{"formula": "NbC", "sg": "Fm-3m", "case": "F interstitial (F_{i}), F on the C site with the host atom pushed off it, p(HF) = p(H2) = 1 bar, assuming no compound formation", "xc": "RPBE on rescaled r²SCAN geometries", "remark": "not checked against measurements; the defect's cell may have distorted, which slightly raises its energy", "common logarithm of the equilibrium F-to-host atom ratio in solid solution at 100 °C": -62.9, "common logarithm of the equilibrium F-to-host atom ratio in solid solution at 400 °C": -36.3, "common logarithm of the equilibrium F-to-host atom ratio in solid solution at 800 °C": -23.9}
{"formula": "aqueous Si-O scission with HF as the etching species (SiH2(GeH3)-OH cluster for SiGe)", "case": "3 additional explicit water molecules, 1 M etchant, associative mechanism", "xc": "r²SCAN-D4/SMD//B3LYP-D4", "remark": "this method missed its lab check; the change with temperature is unreliable", "log₁₀(k_TST/s⁻¹) per bond (80 °C, [etchant] = 1 M)": 4.0}
{"formula": "Ru(acac)3* → Ru(acac)2* + acac* step on ruthenium (10-15) bearing 1.2 adsorbed acetylacetonate per nm²", "case": "1.69 nm² cell, acac: acetylacetonate", "xc": "RPBE//rev-vdW-DF2", "remark": "the barrier may be far too high, as the path may not begin at the reactant's lowest pose; the reactant is unbound in this method, so this means little", "intrinsic activation energy of the surface step, from the adsorbed reactant [eV]": 0.10}
{"formula": "baddeleyite (ZrO2)", "case": "vanadium at the Zr position, M_tot = 0 μ_B at q = +1, M_tot = 1 μ_B at q = 0", "xc": "DD-r²SCAN", "remark": "the host also self-traps holes; such values missed their lab check", "emission FWHM at 0 K for hole capture in charge state 0 [eV]": 0.48}
{"formula": "InAlP2 (P-4m2) with Zn on 12.5% of the Al sites (1.4×10²¹ cm⁻³)", "case": "ordered alloy, periodic array of neutral dopants, at the undoped r2SCAN lattice, no spin-orbit coupling", "xc": "HSE06 on r²SCAN geometries", "remark": "this method missed its lab check", "computed doping-induced change in the separation of the host-like conduction and valence band edges [eV]": -0.030}
{"formula": "β-Si3N4(0001) (6.0 NH2/nm², 6.0 NH/nm²)", "case": "C atom (in a molecule with no bond to the surface; bonded to 3 H and N; one of 4 alike) of intact adsorbed Hf(NEtMe)4, adsorbate coverage of 0.67 per nm²", "xc": "PBEsol ΔSCF on r²SCAN+rVV10 geometries", "remark": "not checked against measurements", "core-level C 1s binding-energy shift relative to C bonded to 3 H and N in gaseous Hf(NEtMe)4, a mean over 4 such atoms [eV]": -1.20}
{"formula": "chlorinated m-HfO2(-111) with 2.3 terminal Cl and 6.9 bridging Cl per nm²", "case": "recoil ejection of Cl from the surface, 1.31 nm² slab at 0 K, Cl launched along the outward normal from 0.47 Å below the top atom, 3 bonds to substrate Hf", "xc": "r²SCAN molecular dynamics", "remark": "not checked against measurements; the fragment may still share charge with the slab where its flight was stopped", "outward kinetic energy of escaped chlorine (estimated, 5.999 eV recoil) [eV]": 0.15}
{"formula": "InP", "sg": "F-43m", "case": "periodically ordered alloy containing 1 Bi_P per 8 P lattice sites, electrically neutral F-43m cell of In8P7Bi, tensile test along [111], fully relaxed apart from the imposed strain", "xc": "r2SCAN", "stored elastic energy at 1% elongation [meV per atom]": 0.8, "stored elastic energy at 2.5% elongation [meV per atom]": 5.2, "stored elastic energy at 5% elongation [meV per atom]": 20.5, "stored elastic energy at 7.5% elongation [meV per atom]": 45.0, "stored elastic energy at 10% elongation [meV per atom]": 77.4, "stored elastic energy at 12.5% elongation [meV per atom]": 116.0}
{"formula": "amorphous SiO2 bearing 1.4 free OH groups per nm²", "case": "reaction Si* + GeCl4(g) → [1 Ge in Si's place]* + SiCl4(g) at a top Si atom (originally bonded to 4 O), periodic surface cell, 1.45 nm² in area", "xc": "rev-vdW-DF2//r²SCAN+rVV10", "remark": "not checked against measurements; one patch of a glass that a learned potential made; the site is in a strained three-membered ring; the surface is metastable, as it has a lower form", "reaction energy of the conversion [eV]": 1.69}
{"formula": "MoO2Cl* on Mo3Si(110) (Si-terminated) with 8.9 O per nm² pre-adsorbed", "case": "slab area 1.35 × 10⁻¹⁴ cm² per cell", "xc": "RPBE//rev-vdW-DF2", "remark": "the same calculation in rev-vdW-DF2 missed its lab check on clean surfaces; the surface itself rearranges; the layer rearranges into a higher form than its reference, and a lower one may exist; the layer has a lower arrangement that the search missed", "chemisorption or physisorption energy (negative if bound) [eV]": -2.51, "change in adsorbate binding energy from the clean surface (positive = weakened, negative = strengthened) [eV]": 0.42}
{"formula": "bare ZrN(100)", "case": "ordered monolayer of the amine C4H11N (R-NH2 → RNH2*, R = butyl), 3.82 molecules per nm², 2 per cell", "xc": "rev-vdW-DF2", "remark": "this kind of calculation missed its lab check; such tilts were far too large", "mean chain tilt from the substrate normal [°]": 56.5}
{"formula": "H-terminated Ge(001)-(2×1) except at the reaction site", "case": "reaction GeH2* → Ge* + H2(g) (elimination from an adsorbed fragment; the group's H leaves with one of its own H atoms) bridging neighbouring atoms of two dimers in one row (Ge and Ge), slab model with a 2.56 nm² lateral cell", "xc": "transition-state theory on rev-vdW-DF2//r²SCAN+rVV10", "remark": "not checked against measurements", "log10 k (k in s⁻¹) at 300 °C": 1.9, "log10 k (k in s⁻¹) at 400 °C": 3.7, "log10 k (k in s⁻¹) at 500 °C": 5.0}
{"formula": "4H-SiC", "sg": "P63mc", "case": "Al on Si's site next to O on C's site, 4H polytype, charge 0, spin 1/2, on the hexagonal site of C and the quasi-cubic site of Si, about C1 symmetry", "xc": "HSE06", "integrated spin density summed over all Al sites [electrons]": 0.02, "integrated spin density summed over all C sites [electrons]": 0.20, "integrated spin density summed over all O sites [electrons]": 0.11, "integrated spin density summed over all Si sites [electrons]": 0.67}
{"formula": "Li-doped ZnO in the planar-constrained layered hexagonal phase (8.33% cation substitution, compensating vacancies at 4.17% of O sites)", "case": "fully relaxed, single Zn44Li4O46 SQS", "xc": "HSE06 on r²SCAN+rVV10 geometries", "remark": "not checked against measurements", "energy relative to the wurtzite phase [meV per formula unit]": 102.8}
{"formula": "Si(111) surface with each topmost Si atom bonded to one H atom", "case": "etch step (*Si)GeH2(OH) + HF(g) + H2O(g) → *SiH + GeH2F(OH)(g) + H2O(g) (HF breaking the last Ge-Si back bond, with H2O as the proton's relay), simulation box with 1.15 nm² in-plane area", "xc": "r²SCAN+rVV10", "remark": "this method missed its lab check on barriers; a higher saddle may lie on the way; a lower path may exist; the reference surface relaxed to a lower form; the saddle covers only part of the step", "reaction barrier measured from the adsorbed initial state [eV]": 1.90, "transition-state energy relative to the separated reactants [eV]": 0.88, "E_a,rev (from adsorbed products) [eV]": 1.61}
{"formula": "3-atom Co cluster on bare CoSi2(111), ending in a Si-Co-Si trilayer", "case": "best structure from the search, no reaction with the substrate", "xc": "r²SCAN+rVV10", "remark": "this method missed its lab check; the flat form isn't level", "per-atom dissociation energy of the supported cluster into isolated adatoms [eV]": -0.58, "energy required to detach a single atom from the cluster onto the bare surface as an isolated adatom [eV]": -0.12, "average binding energy per atom of the supported cluster, free-atom reference (positive = bound) [eV]": 4.93}
{"formula": "MoN", "sg": "Pnma", "case": "Bi at the N position (Bi_{N})", "xc": "r2SCAN", "remark": "not checked against measurements; the perfect host can distort, which makes this less sure", "solution energy of Bi relative to bulk Bi and N2 [eV]": 11.29}
{"formula": "amorphous In-Ga-Zn-O (In:Ga:Zn = 1:3:2)", "case": "Zn atom (bonded to 3 O; 3.17 Å from the defect) at an O vacancy with one H 2.2 Å away (charge -1; as H on metal; the missing O was bonded to 3 Ga; the metals nearest to the vacant site are Ga at 1.6 Å, Ga at 1.6 Å, Ga at 2.5 Å, Ga at 3.2 Å and Ga at 3.3 Å)", "xc": "r2SCAN", "remark": "not checked against measurements; a learned potential made the glass; metals trap two of the electrons, and in HSE06 such forms are almost never as stable as charge +1; without the cell's charged background, about 0.2 eV higher per unit of positive charge; with the core hole its sign may differ", "initial-state Zn 1s binding energy relative to the average for zinc in the defect-free film [eV]": 0.46, "initial-state contribution to the Zn 1s binding energy shift, referenced to the same atom with no defect present [eV]": -0.08}
{"formula": "a 5-atom Mn cluster on bare RuO2(110)", "xc": "PBEsol", "remark": "the slab's magnetism may be an artefact; the same calculation in r2SCAN+rVV10 missed its lab check; reactions weren't searched for, so a lower one may exist", "energy of a surface-bond-breaking form relative to the ground-state intact form [eV]": -0.78}
{"formula": "adsorbate-free Au(111) surface", "case": "ordered monolayer of the sulfonic acid C12H26O3S (R-SO3H → RSO3* + ½ H2, R = dodecyl), packing density 4.58 molecules/nm², 1 per supercell", "xc": "optB88-vdW on rev-vdW-DF2 geometries", "remark": "this kind of calculation missed its lab check; such changes were mostly too negative; noisy by about 0.05 eV; without the herringbone reconstruction", "coating-induced work function change [eV]": -1.42}
{"formula": "short-circuited Mo(110)/Pca2_1-Hf0.5Zr0.5O2(001)/Mo(110) heterostructure", "case": "8 cation planes thick, ordered alloy, bcc Mo strained to fit the film, abrupt single-domain model, polarization counted from cubic fluorite, with Ta in place of the metal of the electrode's first plane at its top interface, polarized away from the top interface, planes counted from the interface that the polarization points away from", "xc": "r²SCAN+rVV10", "remark": "not checked against measurements", "average Bader charge of the cations in cation plane 7 [e]": 2.66, "average Bader charge of the cations in cation plane 8 [e]": 2.26}
{"formula": "bare Mo(110)", "case": "C atom (bonded to H and 2 C, and to Mo of the surface; one of 2 alike) of intact adsorbed MgCp2, coverage 0.89 per nm²", "xc": "r²SCAN on r²SCAN+rVV10 geometries", "remark": "partly dissociated, with a bond stretched by over 18%", "Bader effective charge of carbon in the ground state [e]": -0.30, "Bader charge on C in the core-hole state, including the charge of the hole [e]": -1.25, "extra electrons in the adsorbate's Bader volumes with the core hole relative to the ground state (overestimate of charge transfer)": 0.80, "spread of the C 1s initial-state shifts across like atoms (highest minus lowest) [eV]": 0.14}
{"formula": "one excess Ag atom in hydrogenated a-SiN at 20 at.% H", "case": "defect charge +1, E_F at mid-gap, mean over cells (lowest-energy site in each)", "xc": "r2SCAN", "remark": "not checked against measurements; the glass is a bond-switching model; the glass settled further in some cells; the guest binds to a flaw of the glass in some cells", "solution energy referenced to bulk Ag [eV]": 1.67, "solution energy relative to a free silver atom [eV]": -1.21}
{"formula": "silicon at the (001) twist boundary (Σ5) of fcc iridium", "case": "solute coverage of 1.35 nm⁻²", "xc": "r2SCAN", "remark": "this method missed its lab check", "most negative segregation energy among the sites, from the most stable site in bulk Ir (negative = attractive) [eV]": -0.76}
{"formula": "interfacial Ar at coincident Cu(111)/Ru(0001)", "case": "area per solute 0.72 nm², surface cell ratio 13:12, relative rotation 16.1°, residual Ru strain -2.7% / -2.7%", "xc": "r2SCAN", "remark": "this method missed its lab check; an idealized interface, with no sites tried inside the Ru; the conductor would break within itself first", "Rice-Wang ΔW_sep per solute, solute retained on the cleaved Cu surface (< 0 embrittling) [eV]": -5.49, "ΔW_sep per unit area, solute staying with the Cu slab on separation [J m⁻²]": -1.22}
{"formula": "amorphous In-Ga-Zn-O (In:Ga:Zn = 1:2:1)", "case": "O atom (bonded to 3 Ga; 2.05 Å from the defect) at an O vacancy (charge 0; the missing O was bonded to 1 In and 3 Ga; nearest metals Ga at 1.4 Å, In at 2.0 Å, Ga at 2.3 Å, Ga at 2.6 Å and Ga at 3.5 Å)", "xc": "HSE06 on r²SCAN geometries", "remark": "such values missed their lab check; a learned potential made the glass", "oxygen-17 quadrupolar coupling C_Q [MHz]": 5.95}
{"formula": "ZrCp(NMe2)3 adsorbed on amorphous Al2O3 with 7.2 F per nm²", "case": "0.45 intact molecules per nm²", "xc": "rev-vdW-DF2//r²SCAN+rVV10", "remark": "not checked against measurements; one small patch, and a learned potential made the glass; the surface is metastable, as it has a lower form; a bond of the surface opens", "E_slab+ads − E_slab − E_ads,free [eV]": -2.17}
{"formula": "IrAl", "sg": "Pm-3m", "case": "Ru diffusion via vacancies, substitutional on the Ir site, paired with V_Ir", "xc": "optB86b-vdW on r²SCAN geometries", "remark": "the same calculation in r2SCAN missed its lab check; an upper bound", "activation energy of diffusion at a fixed vacancy concentration [eV]": 4.98}
{"formula": "initially bare hexagonal La2O3(0001) after adsorption of 3.3 HBr per nm²", "case": "removal of one surface atom as H2O(g), periodic surface cell, 1.20 nm² in area", "xc": "r²SCAN+rVV10", "remark": "not checked against measurements; a rebuilt layer, which a real surface needn't reach; an upper bound", "ΔE_removal at the most favorable site found, with any ligands drawn from the surface [eV]": 2.76}
{"formula": "anatase TiO2", "case": "Mn at the Ti position (Mn_{Ti}), M_tot = 3 μ_B at q = 0, M_tot = 4 μ_B at q = -1", "xc": "r2SCAN", "remark": "the host also self-traps holes; such energies were too low in their lab check", "vertical luminescence energy for valence-band hole capture, initial defect charge -1 [eV]": 1.24}
{"formula": "amorphous In-Ga-Zn oxide (In:Ga:Zn = 1:3:6)", "case": "Zn atom (bonded to 4 O at 1.93 to 2.01 Å), defect-free, quenched sample 5", "xc": "r2SCAN", "remark": "such values missed their lab check; a learned potential made the glass", "C_Q (e²qQ/h) of ⁶⁷Zn [MHz]": 13.1, "electric-field-gradient (EFG) asymmetry η": 0.27}
{"formula": "short-circuited metal/ferroelectric/metal stack of wurtzite Al0.67Sc0.33N (0001) on Mo(110), topped by Al(111)", "case": "8 cation planes thick, ordered alloy with zigzag chains of the rarer cation, bcc Mo and fcc Al strained to fit the film, abrupt single-domain model", "xc": "RPBE on r²SCAN+rVV10 geometries", "remark": "not checked against measurements; an electrode reconstructed; such voltages were far off in lab checks, mostly with the wrong sign", "built-in potential at zero displacement field (top minus bottom electron barrier) [V]": -0.17}